| Crystal | Case | Functional | Atomic-sphere-projected spin magnetic moment of the magnesium at 85.83 fs into the trajectory [Bohr magnetons] |
|---|---|---|---|
| hydroxylated MgO(111), with 13.1 bridging OH per nm² | recoil ejection of Mg from the surface, Mg atom 2.02 Å below the topmost atom, with 6 Mg-O bonds to the surface, 22.13 eV recoil along the outward surface normal, 0.91 nm² cell, 0 K, single trajectory | r2SCAN molecular dynamics | 0.03 |